Relaxed structures from a DFT study of cleavage through a sheet of interstitial H in the (0001) plane of Co (P63/mmc); 19.12 H per nm² or 1 per primitive cell of the plane, neutral cell, cut between atomic planes 1.98 Å apart

They can include metastable forms, forms that only their symmetry keeps from distorting, and reference structures, such as a clean host or a free molecule. Many lattices were held, and may come from another functional. Learned potentials proposed many of the starting structures, and made any amorphous part.

A slab (8 Co and 1 H atoms, net moment 12.3 μB), relaxed in PBEsol with the first 2 atoms held:
9
Lattice="2.4573 0 0 1.2287 2.1281 0 0 0 26.4" pbc="T T F"
Co 1.228 0.71 12.203
Co 2.457 1.419 14.188
Co 2.457 1.419 6.284
Co 1.228 0.71 8.212
Co 2.457 1.419 10.231
Co 1.228 0.71 16.172
Co 2.457 1.419 18.144
H 2.457 0 19.3
Co 1.228 0.71 20.29
